DFT results

Ba2Sr2MoRuO8 in Amm2 by DFT (PBEsol) (remark: doubtful: it includes the strain energy of another functional's geometry) -> mixing energy relative to BaSrRuO4 and BaSrMoO4 in the I4mm structure -65.18 meV/atom